r2SCAN meta-GGA run on ZnSi64 (space group P-43m) finished: bulk modulus = 95 GPa
r2SCAN meta-GGA run on MoZn7 (space group Fm-3m) finished: bulk modulus = 118 GPa
r2SCAN+rVV10 run on Ca(H2PO4)2·H2O (space group P-1) finished: bulk modulus = 45 GPa
r2SCAN meta-GGA run on Na8SnSi6O18 (space group R-3m) finished: bulk modulus = 114 GPa